First-principles data

trigonal Hg2SSe (P3m1, no. 156), neutral sulfur antisite on the selenium site, 36-site supercell / PBEsol / calculated gap between filled and empty levels: 0.000 eV
alpha-As2Te3, molybdenum substituting for tellurium (site 1 of 3), substitution level 1/18 / rev-vdW-DF2 / calculated gap between filled and empty levels: 0.000 eV
monoclinic In3Sc2YSe6 (C2/m, no. 12), chlorine substituting for selenium (site 1 of 2), substitution level 1/18 / HSE06 / calculated gap between filled and empty levels: 0.000 eV
Ga4Te2SeS, neutral vacancy on the gallium sublattice (site 7 of 8) in a sheet, 32-site supercell / r²SCAN+D3(BJ) / calculated gap between filled and empty levels: 0.000 eV
Ba2LaRuO6 (P-1) / WC (remark: not the ground state) / calculated gap between filled and empty levels: 0.093 eV
α-GeSe, niobium substituting for germanium, x_Nb = 12.5% / HSE06 / calculated gap between filled and empty levels: 0.000 eV
monoclinic Zn2Hg2S3Te (Pm, no. 6), aluminum substituting for zinc (site 2 of 4), substitution level 1/8 / MS0 / calculated gap between filled and empty levels: 0.000 eV
monoclinic MnHfO4 (P2/c, no. 13), neutral vacancy on the oxygen sublattice (next to 1 Hf and 2 Mn), 24-site supercell / PBEsol (remark: not the ground state) / calculated gap between filled and empty levels: 0.182 eV / calculated widest gap near the Fermi level: 0.354 eV
monoclinic In3Sc2YTe6 (C2/m, no. 12) / optB86b-vdW / calculated gap between filled and empty levels: 0.000 eV
chalcopyrite SnZnP2 (I-42d, no. 122), molybdenum substituting for tin, substitution level 1/10 / LDA / calculated gap between filled and empty levels: 0.000 eV
triclinic Zr2CuNaF11 (P-1, no. 2), neutral argon interstitial, 30-site supercell / HSE06 / calculated gap between filled and empty levels: 5.017 eV / net spin moment of the cell: 2 μB / largest spin moment on one atom: 0.858 μB
orthorhombic ZrI2Cl (Amm2, no. 38) / r²SCANh / calculated gap between filled and empty levels: 0.945 eV